First-principles data

1. shorted capacitor of wurtzite AlN (0001) on Pt(111) and under Ti-ended TiN(111), 8 cation planes thick, fcc Pt and rock-salt TiN strained to fit the film, abrupt single-domain model, polarized away from the top interface: RPBE on r2SCAN+rVV10 geometries (remark: not checked against measurements) electric field in the film perpendicular to the interfaces (positive in the polarisation direction) 6.8 MV/cm